{"formula": "O vacancy near the interface of SiO2 on the polar faces of 4H-SiC", "case": "3.1 Å into a-SiO2 from interface 1, SiO2/4H-SiC(0001) (Si face), 2 Si neighbors", "xc": "TASK", "remark": "one site in one model; shallow levels aren't counted", "stable charge state in the p-type limit (EF at the top of the 4H-SiC valence band) [e]": 2, "stable charge state at the CBM of 4H-SiC [e]": 0.00}